Simulation summary

Q: What does DFT (r2SCAN) give for an In atom (with a share of the trapped electrons; neighbours O at 2.07, 2.19, 2.25, 2.29 and 2.43 Å; nearest metal In at 2.86 Å; 2.15 Å from the defect) at an O vacancy holding one H (charge -1; as H on metal; the missing O was bonded to 3 In and 1 Ga; nearest metals In at 1.9 Å, Ga at 2.1 Å, In at 2.1 Å, In at 2.6 Å and In at 3.3 Å) in In-Ga-O in the amorphous phase (In:Ga at. ratio 2:1) (remark: not checked against measurements; a learned potential made the glass; the structure isn't a minimum in HSE06; it may ionize in a larger cell; metals trap two of the electrons, and in HSE06 such forms are almost never as stable as charge +1; without the cell's charged background, about 0.2 eV higher per unit of positive charge; with the core hole its sign may differ)?
A: The initial-state ΔBE(In 1s) vs. the In mean in the defect-free film is 0.14 eV and the initial-state contribution to the In 1s binding energy shift, referenced to the same atom with no defect present is 0.40 eV.